crystal  symmetry  system  lab value  functional  remark  result
WZr2TiSi4  Pm  -  -  SevenNet-0 (machine-learned potential)  -  shear modulus (Hill average) 50.62 GPa; Young's modulus (Hill average) 136.1 GPa
Zn3SeTe2  Imm2  -  -  MACE-MPA-0 (machine-learned potential)  -  shear modulus (Hill average) 22.16 GPa; Young's modulus (Hill average) 57.64 GPa; Poisson's ratio (Hill average) 0.300; longitudinal speed of sound in a polycrystal 3.825 km/s; transverse speed of sound in a polycrystal 2.043 km/s; elastic Debye temperature 224.7 K
Cd2SeTe  R3m  -  -  bond-order (force field)  -  shear modulus (Hill average) 17.63 GPa; Young's modulus (Hill average) 46.63 GPa; energy relative to the P3m1 structure -0.24 meV/atom; Poisson's ratio (Hill average) 0.322; longitudinal speed of sound in a polycrystal 3.393 km/s; transverse speed of sound in a polycrystal 1.737 km/s
ordered ZnS0.75Se0.25  P3m1  -  -  Stillinger-Weber (force field)  -  shear modulus (Hill average) 28.48 GPa; Young's modulus (Hill average) 76.75 GPa; elastic constant C11 120.3 GPa; elastic constant C12 64.04 GPa; elastic constant C13 63.23 GPa; elastic constant C33 133.9 GPa
rock salt strontium oxide  -  -  shear modulus 58.7 GPa, Young's modulus 146.9 GPa (240 K, Hill average of single-crystal elastic constants), C11 173 GPa (NaCl type, single crystal, 298 K), C12 43.5 GPa (rock salt, single crystal), C44 56 GPa (NaCl type, single crystal, 298 K, adiabatic)  r2SCAN+D3(BJ)  -  shear modulus (Hill average) 61.93 GPa; Young's modulus (Hill average) 153.0 GPa; elastic constant C11 194.0 GPa; elastic constant C12 47.57 GPa; elastic constant C44 55.35 GPa
BiPTe2  P3m1  -  -  PBE+D3(BJ)  doubtful  shear modulus (Hill average) 32.88 GPa; Young's modulus (Hill average) 80.87 GPa; elastic constant C11 96.68 GPa; elastic constant C12 22.39 GPa; elastic constant C13 35.29 GPa; elastic constant C33 70.72 GPa
ordered HgSe0.2Te0.8  R3m  -  -  Stillinger-Weber (force field)  -  shear modulus (Hill average) 15.06 GPa; Young's modulus (Hill average) 40.55 GPa; elastic constant C11 66.15 GPa; elastic constant C12 34.23 GPa; elastic constant C13 31.62 GPa; elastic constant C33 68.29 GPa
ordered CdSe0.5S0.5  P-4m2  -  -  PBEsol  -  shear modulus (Hill average) 16.25 GPa; Young's modulus (Hill average) 44.48 GPa; elastic constant C11 84.07 GPa; elastic constant C12 35.44 GPa; elastic constant C13 50.36 GPa
ZnSnO3 (zinc metastannate)  R-3  in the ZnGeO3 lattice  -  PET-OMat-S (machine-learned potential)  -  shear modulus (Hill average) 56.05 GPa; Young's modulus (Hill average) 157.6 GPa; elastic constant C11 406.1 GPa; elastic constant C12 280.4 GPa; elastic constant C13 230.7 GPa; elastic constant C33 288.1 GPa
SrPbSn2O6  Pmm2  -  -  MACE-MPA-0 (machine-learned potential)  -  shear modulus (Hill average) 71.66 GPa; Young's modulus (Hill average) 179.1 GPa; Poisson's ratio (Hill average) 0.249; longitudinal speed of sound in a polycrystal 5.388 km/s; transverse speed of sound in a polycrystal 3.113 km/s; elastic Debye temperature 425.8 K
AgAuCuSn  P3m1  -  -  PET-MAD-S 1.6 (machine-learned potential)  -  shear modulus (Hill average) 3.47 GPa; Young's modulus (Hill average) 10.30 GPa; elastic constant C11 98.72 GPa; elastic constant C12 89.66 GPa; elastic constant C13 94.08 GPa; elastic constant C33 136.6 GPa
PtNiGeSi  Pm  -  -  PET-OMat-S (machine-learned potential)  -  shear modulus (Hill average) 58.53 GPa; Young's modulus (Hill average) 155.6 GPa
ordered MoGe0.5Si1.5  Amm2  -  -  SevenNet-0 (machine-learned potential)  -  shear modulus (Hill average) 52.67 GPa; Young's modulus (Hill average) 144.9 GPa
Ta3SiC4  P-43m  -  -  PET-OMAD-S (machine-learned potential)  -  shear modulus (Hill average) 69.99 GPa; Young's modulus (Hill average) 189.8 GPa; elastic constant C11 291.2 GPa; elastic constant C12 184.0 GPa; elastic constant C44 83.67 GPa
ZrTa  Cmmm  -  -  PET-OMat-S (machine-learned potential)  -  shear modulus (Hill average) 14.21 GPa; Young's modulus (Hill average) 41.01 GPa; energy relative to the P-3m1 structure -76.50 meV/atom; Poisson's ratio (Hill average) 0.444; longitudinal speed of sound in a polycrystal 3.538 km/s; transverse speed of sound in a polycrystal 1.128 km/s
AuMnSb  I-4m2  -  -  PET-OMat-S (machine-learned potential)  -  shear modulus (Hill average) 8.89 GPa; Young's modulus (Hill average) 25.66 GPa; highest zone-centre vibration of the computed cell 152.9 cm⁻¹; Poisson's ratio (Hill average) 0.444; longitudinal speed of sound in a polycrystal 3.096 km/s; transverse speed of sound in a polycrystal 0.983 km/s
ordered Ba0.5Ca0.5HfO3  Pm  -  -  MACE-MPA-0 (machine-learned potential)  doubtful  shear modulus (Hill average) 54.31 GPa; Young's modulus (Hill average) 144.5 GPa; Poisson's ratio (Hill average) 0.330; longitudinal speed of sound in a polycrystal 5.453 km/s; transverse speed of sound in a polycrystal 2.745 km/s; elastic Debye temperature 375.6 K
RbCdBr3 (rubidium cadmium bromide)  Pm-3m  -  -  LDA  -  shear modulus (Hill average) 14.19 GPa; Young's modulus (Hill average) 37.24 GPa; elastic constant C11 63.46 GPa; elastic constant C12 17.83 GPa; elastic constant C44 10.23 GPa
BaSrSbCl  P4/mmm  -  -  r2SCAN  -  shear modulus (Hill average) 19.00 GPa; Young's modulus (Hill average) 47.30 GPa; elastic constant C11 56.83 GPa; elastic constant C12 26.15 GPa; elastic constant C13 6.19 GPa; elastic constant C33 88.07 GPa
RbSr2AsBr2  P-6m2  -  -  PET-OMat-S (machine-learned potential)  -  shear modulus (Hill average) 11.62 GPa; Young's modulus (Hill average) 29.64 GPa; elastic constant C11 37.28 GPa; elastic constant C12 19.35 GPa; elastic constant C13 8.71 GPa; elastic constant C33 49.68 GPa
Pb3SSe2  P-3m1  -  -  PBEsol  -  shear modulus (Hill average) 31.09 GPa; Young's modulus (Hill average) 78.68 GPa; elastic constant C11 95.40 GPa; elastic constant C12 28.78 GPa; elastic constant C13 43.56 GPa
LiFe6Ge3Si  R3m  -  -  MACE-MPA-0 (machine-learned potential)  -  shear modulus (Hill average) 49.68 GPa; Young's modulus (Hill average) 130.8 GPa; elastic constant C11 218.2 GPa; elastic constant C12 112.5 GPa; elastic constant C13 56.64 GPa; elastic constant C33 195.9 GPa
Ga2Sb2PAs3  Cm  -  -  PET-OMat-S (machine-learned potential)  -  shear modulus (Hill average) 26.52 GPa; Young's modulus (Hill average) 66.64 GPa; Poisson's ratio (Hill average) 0.257; longitudinal speed of sound in a polycrystal 3.932 km/s; transverse speed of sound in a polycrystal 2.250 km/s; elastic Debye temperature 253.5 K
MgCdNi4O8  I-4m2  -  -  PET-OMat-S (machine-learned potential)  -  shear modulus (Hill average) 50.01 GPa; Young's modulus (Hill average) 132.9 GPa; elastic constant C11 230.7 GPa; elastic constant C12 50.77 GPa; elastic constant C13 109.4 GPa; elastic constant C33 163.6 GPa